Formula & Case & Method & Remark & Result \\
\hline
amorphous ternary oxide containing gallium and zinc in a mole ratio of 5 to 1 & O atom (bonded to 3 Ga; 3.58 Å from the defect) at an O vacancy holding one H (charge -1; as H on metal; the missing O was bonded to 3 Ga; nearest metals Ga at 1.6 Å, Ga at 1.7 Å, Ga at 2.2 Å, Ga at 3.2 Å and Ga at 3.3 Å) & LAK on r²SCAN geometries & such values missed their lab check; a learned potential made the glass; metals trap two of the electrons & ¹⁷O quadrupolar coupling constant C_Q -4.46 MHz \\
amorphous ternary oxide containing indium and zinc in a mole ratio of 1 to 5 & O atom (bonded to 4 Zn; 3.07 Å from the defect) at an O vacancy (charge 0; the missing O was bonded to 4 Zn; nearest metals Zn at 1.6 Å, Zn at 1.7 Å, Zn at 1.8 Å, Zn at 2.5 Å and In at 3.0 Å) & r²SCAN & such values missed their lab check; a learned potential made the glass; it may ionize in a larger cell & ¹⁷O quadrupolar coupling constant C_Q 4.06 MHz; electric-field-gradient (EFG) asymmetry η 0.63 \\
amorphous In-Ga-Zn-O (In:Ga:Zn = 3:1:1) & O atom (bonded to 3 In and 1 Ga; 3.94 Å from the defect) at interstitial H (charge -1; as H on metal; nearest metals In at 1.8 Å, In at 2.0 Å, Ga at 3.2 Å, Zn at 3.3 Å and Ga at 3.5 Å) & r²SCAN & such values missed their lab check; a learned potential made the glass; usually not the lowest form at this charge & ¹⁷O quadrupolar coupling constant C_Q -3.31 MHz; electric-field-gradient (EFG) asymmetry η 0.85 \\
amorphous In-Ga-Zn-O (In:Ga:Zn = 3:2:1) & O atom (bonded to 2 In and 1 Ga at 1.84 to 2.14 Å), quenched sample no. 6, free of defects & HSE06 on r²SCAN geometries & such values missed their lab check; a learned potential made the glass & ¹⁷O quadrupolar coupling constant C_Q 5.87 MHz \\